1. film of Pbca HfO₂(001) on Pnma Sr₂Si(100): r2SCAN+rVV10 work of separation W_sep 1.07 J/m2, closest atomic contact across the interface 2.37 angstrom, interface dipole potential 1.65 eV
2. I4/mmm CaO2(001) on F-43m InP(110): r2SCAN+rVV10 work of separation W_sep 1.16 J/m2, closest atomic contact across the interface 1.56 angstrom, interface dipole potential -0.677 eV
3. Fm-3m TiN(100) on Fm-3m NaF(100), fit 2: r2SCAN+rVV10 (remark: this method failed a lab check: work of separation) work of separation W_sep 0.345 J/m2
4. Fm-3m ThO2(110) on F-43m ZnS(110): r2SCAN+rVV10 work of separation W_sep 1.30 J/m2, closest atomic contact across the interface 1.99 angstrom, interface dipole potential -3.08 eV